According to r2SCAN, the vacancy–Si complex (Va(O)–Si(In)) in bixbyite indium sesquioxide (charge +3, on the In site with 6 O at 2.13 to 2.23 Å) (remark: such values missed their lab check) has an initial-state O 1s BE shift vs. the perfect crystal (avg. of 2 atoms, 3.5 Å from defect center) of 1.17 eV, an O 1s initial-state CLS (binding-energy scale, perfect-crystal reference) of one atom at a distance of 3.8 Å from the defect centre of 1.11 eV, an O 1s initial-state CLS (binding-energy scale, perfect-crystal reference) of one atom at a distance of 4.1 Å from the defect centre of 0.98 eV and an O 1s initial-state CLS (binding-energy scale, perfect-crystal reference) of one atom at a distance of 4.2 Å from the defect centre of 0.91 eV.

At the CCSD(T)//ωB97X-D3(BJ) level, gaseous Pt(CO)2(PH3) (name: dicarbonyl(phosphine)platinum) (remark: not checked against measurements) shows a vertical IP of 8.45 eV, an IE_ad of 7.69 eV, a vertical electron affinity EA_v of 0.51 eV, an AEA of 0.73 eV and a vertical detachment energy (VDE) of the anion of 0.80 eV.